First-principles data

formula, case, functional, remark, "lowest unoccupied eigenvalue of the upper half of the slab, aligned to the vacuum level [eV]"
rearranged OH-bearing amorphous SiO2 surface at an adsorbed HF coverage of 1.4 nm⁻², surface unit cell of 1.45 nm², HSE06//r²SCAN+rVV10, "a rebuilt layer, which a real surface needn't reach; one patch of a glass that a learned potential made", -2.10